DFT results

At the rev-vdW-DF2 level, Al(CH3CH(CH2)CH3)(N(CH3)2) adsorbed on Al-terminated D023-ZrAl3(110) shows a C-N bond length within the adsorbate of 1.48 Å.

According to rev-vdW-DF2, N(CH3)2-precovered (3.9 nm⁻²), Si-terminated TaSi2(10-12) with adsorbed SiH3N(CH3)2 (in-plane cell area 1.53 nm²) (remark: an adsorbed state may be short-lived; it may split as it lands) has a C-N bond length within the adsorbate of 1.45 Å, a N-Si bond length within the adsorbate of 1.72 Å and a longest Si-H bond length within the adsorbate of 1.50 Å.